Formula	Space group	System	Theory	Remark	Result
Sc3Zr2N4	R-3m	(10-11) surface, 5.5 Å film	HISS	-	density of states within about 0.2 eV of the Fermi level 0.224 states/eV per atom
Mo3RuCo2Si3 (11-20)	P3m1, #156	5.9 Å thick layer	r2SCAN+rVV10	-	density of states within about 0.2 eV of the Fermi level 0.659 states/eV per atom
Ba2AuCu (010)	Amm2, #38	6.8 Å thick layer	PBEsol	doubtful	density of states within about 0.2 eV of the Fermi level 0.865 states/eV per atom
GdPdBi	F-43m	(110) surface, 11.8 Å film	r2SCAN	-	density of states within about 0.2 eV of the Fermi level 0.132 states/eV per atom; spin polarisation near the Fermi level 40.14 %; largest spin moment on one atom 7.093 μB